Calculated properties

According to DFT (r2SCAN), Pd₅SiBi (space group P4/mmm) has an orbital-resolved DOS at E_F for Pd 4d (eV⁻¹ per Pd atom) of 0.25, an orbital-resolved DOS at E_F for Si 3p (eV⁻¹ per Si atom) of 0.14, an orbital-resolved DOS at E_F for Bi 6s (eV⁻¹ per Bi atom) of 0.051 and an orbital-resolved DOS at E_F for Bi 6p (eV⁻¹ per Bi atom) of 0.75.

At the DFT (r2SCAN) level, half-Heusler CoMnTe shows an orbital-resolved DOS at E_F for Co 3d (eV⁻¹ per Co atom) of 0.74, an orbital-resolved DOS at E_F for Mn 3d (eV⁻¹ per Mn atom) of 0.18, an orbital-resolved DOS at E_F for Te 5s (eV⁻¹ per Te atom) of 0.024 and an orbital-resolved DOS at E_F for Te 5p (eV⁻¹ per Te atom) of 0.21.

According to DFT (r2SCAN), Y₂ZnAl₃ (space group P6₃/mmc) has an orbital-resolved DOS at E_F for Y 4d (eV⁻¹ per Y atom) of 1.27, an orbital-resolved DOS at E_F for Zn 3d (eV⁻¹ per Zn atom) of 0.024 and an orbital-resolved DOS at E_F for Al 3p (eV⁻¹ per Al atom) of 0.33.

According to DFT (r2SCAN), Hf₆Si₂P (space group P6̄2m) has an orbital-resolved DOS at E_F for Hf 5d (eV⁻¹ per Hf atom) of 0.28, an orbital-resolved DOS at E_F for Si 3p (eV⁻¹ per Si atom) of 0.081 and an orbital-resolved DOS at E_F for P 3p (eV⁻¹ per P atom) of 0.020.